First-principles data

DFT (r2SCAN) predicts that the Y–C complex (Y<sub>Hf</sub>–C<sub>O</sub>) in HfZrO<sub>4</sub> [Pc, no. 7] (polar orthorhombic phase, Hf and Zr in alternate (001) planes, charge -1, on the O site with 2 Hf at 2.12 to 2.24 Å and 2 Zr at 2.15 to 2.26 Å, atom: C with 1 O at 1.58 Å, 1 Hf at 2.12 Å, 2 Zr at 2.12 to 2.32 Å and 1 Y at 2.45 Å, part of the defect) has a ground-state Bader charge of C of -1.01 e.
HSE06-D3(BJ)//r2SCAN+rVV10 predicts that the reaction GaCl3(NMe3)* + NMe3(g) → GaCl3(NMe3)2* at a top Ga atom (originally bonded to 3 O) on pristine β-Ga<sub>2</sub>O<sub>3</sub>(010) (1.37 nm² surface cell) (remark: not checked against measurements; a state may be metastable; the surface is metastable, as it has a lower form) has an energy of reaction for ligand uptake of -0.17 eV.
LAK on r2SCAN geometries predicts that an O atom (bonded to 1 In, 1 Ga and 1 Zn; 3.01 Å from the defect) at an O vacancy holding one H (charge -1; as H on metal; the missing O was bonded to 1 In, 1 Ga and 1 Zn; nearest metals Ga at 1.7 Å, In at 2.2 Å, Zn at 2.4 Å, Zn at 3.1 Å and Zn at 3.2 Å) in amorphous indium gallium zinc oxide with an atomic ratio of In:Ga:Zn = 1:1:2 (remark: such values missed their lab check; a learned potential made the glass; it may ionize in a larger cell; metals trap two of the electrons, and in HSE06 such forms are almost never as stable as charge +1) has an electric quadrupole coupling constant C_Q of the O-17 nucleus of 4.88 MHz.
hybrid DFT (HSE06) gives a Cu atom occupying a Nb lattice site in ferroelectric LiNbO<sub>3</sub> [R3c, no. 161] a r<sub>min</sub>(Cu–O), charge state q = -3 of 1.97 Å, a Δr(Cu) from the lattice site, q = -3 of 0.07 Å, a r<sub>min</sub>(Cu–O), charge state q = -4 of 2.05 Å and a Δr(Cu) from the lattice site, q = -4 of 0.06 Å.